{"compound": "MgZnO2 (Pmc21) with Sb on 12.5% of the Zn sites (2.6×10²¹ cm⁻³)", "system": "ordered alloy, periodic array of neutral dopants, at the undoped r2SCAN lattice, site symmetry m, no spin-orbit coupling", "method": "TASK on r2SCAN geometries", "remark": "not checked against measurements; the host is distorted throughout the cell; another form is close in energy, and other methods may prefer it", "calculated mean energy of the in-gap dopant band (minority spin, VBM = 0) [eV]": 1.37, "calculated offset from the valence band maximum to the lower edge of the minority-spin in-gap dopant band [eV]": 1.10, "calculated top of the spin-down (minority) in-gap impurity band, referenced to the valence band top [eV]": 1.47, "minority-spin in-gap impurity band filling [%]": 100, "Sb-projected weight of the in-gap impurity band (minority spin) [%]": 27, "in-gap IB weight on the NN atoms of Sb (minority spin, ↓) [%]": 60}
{"compound": "P63mc GaN containing 2.7×10²¹ cm⁻³ of Ca_Ga substitutional defects (6.25% of Ga sites)", "system": "periodic dopants in charge state q = 0, undoped lattice parameters from r2SCAN, w/o SOC", "method": "r2SCAN", "remark": "not checked against measurements; the valence band edge is ill-defined", "calculated mean energy of the in-gap dopant band (minority spin, VBM = 0) [eV]": 0.29, "calculated offset from the valence band maximum to the lower edge of the minority-spin in-gap dopant band [eV]": 0.04, "calculated top of the spin-down (minority) in-gap impurity band, referenced to the valence band top [eV]": 0.47, "minority-spin in-gap impurity band filling [%]": 50, "Ca-projected weight of the in-gap impurity band (minority spin) [%]": 11, "in-gap IB weight on the NN atoms of Ca (minority spin, ↓) [%]": 69}